{"compound": "MgZn3O4", "space_group": "P3m1", "system": "+1.6% uniaxial strain along [1-100]", "method": "LDA", "CBM effective mass [m_e]": 0.21}
{"compound": "Ge2N8SiSn3", "space_group": "No. 6", "method": "mBJ", "CBM effective mass [m_e]": 0.26}
{"compound": "β-N4Si3", "system": "-1% [0001] uniaxial strain", "experiment": "N4Si3 (amorphous): electron mass = 0.5 m_e (film, approximate value)", "method": "LDA", "remark": "doubtful", "CBM effective mass [m_e]": 0.50}
{"compound": "BaO6SrTi2", "space_group": "No. 123", "system": "-1.2% [100] uniaxial strain", "method": "r2SCAN", "CBM effective mass [m_e]": 0.61}
{"compound": "BaO6PbZr2", "space_group": "No. 65", "method": "PBE", "CBM effective mass [m_e]": 0.61}
{"compound": "AlGa6InN8", "space_group": "No. 8", "system": "ε = +3% along [100], all other strain components zero", "method": "PBEsol", "CBM effective mass [m_e]": 0.15}
{"compound": "GeO6SiTi", "space_group": "No. 3", "system": "-3.6% [001] uniaxial strain", "method": "PBEsol", "remark": "doubtful", "CBM effective mass [m_e]": 3.10}
{"compound": "ordered Ga0.8Al0.2P", "space_group": "No. 160", "system": "+4.5% [11-20]/[1-100] shear strain", "method": "PBEsol", "CBM effective mass [m_e]": 0.37}